Computed values

| Formula | Space group | System | Functional | Remark | Surface energy per unit area [J m⁻²] | measured |
|---|---|---|---|---|---|---|
| CNTi2(10-10) slab | R-3m, #166 | 4.3-Å-thick slab | PET-OMat-S (machine-learned potential) | - | 3.50 | - |
| AuGaLi(110) slab | F-43m, #216 | 19.1-Å-thick slab | DFT (r2SCAN) | - | 0.67 | - |
| tetragonal zirconia(100) slab | - | 7.2-Å-thick slab | DFT (r2SCAN) | doubtful: the cells may differ in a second way, such as a distortion that only some of them made, so their differences needn't come from the stated change | 1.20 | ZrO2 (tetragonal, P42/nmc): mean surface energy = 0.9 J/m² (nanostructure, surface enthalpy, nanocrystalline samples, area from XRD crystallite size, oxide melt solution calorimetry) |
| ordered In0.5Al0.5N(010) slab | Pmc21, #26 | 11.6-Å-thick slab | MACE-MPA-0 (machine-learned potential) | - | 1.44 | - |
| PtSiTi(010) slab | Pnma, #62 | 7.6-Å-thick slab | DFT (PBEsol) | doubtful: it includes the strain energy of another functional's geometry | 2.66 | - |
| monoclinic dicopper tin trisulfide(010) slab | - | 5.6-Å-thick slab | DFT (LDA) | - | 0.61 | - |
| Al5V2(100) slab | P4/mbm, #127 | 4.5-Å-thick slab | revPBE | doubtful: it includes the strain energy of another functional's geometry | 1.95 | - |
| InN4ScY2(010) slab | Cm, #8 | 8.4-Å-thick slab | optB88-vdW | doubtful: it includes the strain energy of another functional's geometry | 2.39 | - |
| AgAuCu2Sn2(100) slab | I4mm, #107 | 4.1-Å-thick slab | PET-OMAD-S (machine-learned potential) | - | 0.88 | - |
| Al5In2(100) slab | C2/m, #12 | 13.4-Å-thick slab | RPBE | - | 0.72 | - |
| PdPtSi2(010) slab | P21/m, #11 | 7.1-Å-thick slab | SevenNet-l3i5 (machine-learned potential) | - | 1.18 | - |
| CGe2Si3(11-20) slab | P3m1, #156 | 9.1-Å-thick slab | DFT (LDA) | doubtful: it includes the strain energy of another functional's geometry | 0.79 | - |
| Ga2Al3As4Sb | R3m | (11-20) surface, 6.1 Å film | DFT (PBEsol) | - | 0.72 | - |
| AlBN2(11-20) slab | P3m1, #156 | 7.1-Å-thick slab | SevenNet-0 (machine-learned potential) | - | 1.00 | - |
| Mo2N | R-3m | (10-11) surface, 9.8 Å film | WC | doubtful: it includes the strain energy of another functional's geometry | 2.72 | - |
| Co2SbAsS2 | P21 | (001) surface, 11.5 Å film | PET-OMat-S (machine-learned potential) | - | 0.77 | - |
| CsCl-type RuTi(110) slab | - | 10.9-Å-thick slab | DFT (PBE) | - | 2.55 | - |
| rock-salt yttrium antimonide(001) slab | Fm-3m, #225 | 9.2-Å-thick slab | DFT (PBEsol) | - | 0.65 | - |
| AlCu(10-11) slab | R-3m, #166 | 4.8-Å-thick slab | rev-vdW-DF2 | doubtful: it includes the strain energy of another functional's geometry | 1.15 | - |
| NaBiF4 (sodium bismuth fluoride) | R-3m, #166 | (11-20) face, 4.0-Å-thick slab | DFT (PBE) | doubtful: it includes the strain energy of another functional's geometry | 0.23 | - |
| CeOSbZn(100) slab | P4/nmm, #129 | 8.2-Å-thick slab | PET-OMat-S (machine-learned potential) | - | 0.53 | - |
| ilmenite-type cadmium metastannate(11-20) slab | - | 8.2-Å-thick slab | MACE-MPA-0+D3(BJ) (machine-learned potential) | - | 1.36 | - |
| BaN2Si(001) slab | Cmce, #64 | 7.6-Å-thick slab | DFT (PBE) | - | 1.26 | - |
| tetragonal SiS2 | I-42d | (110) surface, 12.0 Å film | DFT (PBE) | - | 0.56 | - |